DFT (r2SCAN) run on monoclinic hafnium(IV) oxide (P2_1/c), Y_Hf-Cu_i associate, charge +2, atom: Cu with 4 O at 1.82 to 1.84 Å and 2 Hf at 2.58 to 2.59 Å, part of the defect finished: Bader charge of Cu (ground state) = 1.13 e
r2SCAN on r2SCAN+rVV10 geometries run on uncovered (111) face of copper, surface Cu atom (bonded to 9 Cu, and to B of the adsorbate; level with the adsorbate-free surface's top heavy atom; one of 3 alike) beside reacted BI3 (split into BI (on Cu) and 2 × I (on Cu)), surface coverage 1.14 nm⁻² (remark: other products may be lower) finished: Bader charge of Cu (ground state) = -0.01 e, Bader charge of Cu (with the core hole, counting its charge) = 0.47 e, range of the initial-state Cu 2p3/2 shifts over the like atoms (highest less lowest) = 0.10 eV
DFT (r2SCAN) run on zinc-blende GaAs (F-43m), Cu on Ga's site next to interstitial H, charge -1, atom: Cu with 1 H at 1.72 Å and 3 As at 2.32 Å, part of the defect finished: Bader charge of Cu (ground state) = 0.18 e
DFT (r2SCAN) run on α-quartz silicon(IV) oxide (P3_221), Al_Si-Cu_i associate, charge 0, atom: Cu with 4 O at 1.96 to 2.45 Å, part of the defect finished: Bader charge of Cu (ground state) = 0.70 e
DFT (r2SCAN) run on niobium disilicide (P6_222), vacancy-mediated migration of Cu, substitutional on the Nb site, paired with V_Nb finished: Bader charge of Cu (at the transition state) = -0.40 e, magnetic moment of Cu (at the transition state) = 0 μB, relaxation volume (at the transition state) = 4.0 Å³, shortest Cu-Si distance (at the transition state) = 2.22 Å, shortest Cu-Nb distance (at the transition state) = 2.65 Å
r2SCAN on r2SCAN+rVV10 geometries run on pristine Cu2O(111), surface Cu atom (bonded to O, and to O of the adsorbate; 0.5 Å below the adsorbate-free surface's top heavy atom; one of 2 alike) beside reacted 2,2,6,6-tetramethyl-3,5-heptanedione (enol) (split into C11H19O2 (on Cu) and H (on O)), surface coverage 0.81 nm⁻² (remark: another termination may be more stable; the surface is metastable, as it has a lower form; includes a rearrangement of the slab; other products may be lower) finished: Bader charge of Cu (ground state) = 0.61 e, Bader charge of Cu (with the core hole, counting its charge) = 1.18 e, range of the initial-state Cu 2p3/2 shifts over the like atoms (highest less lowest) = 0.25 eV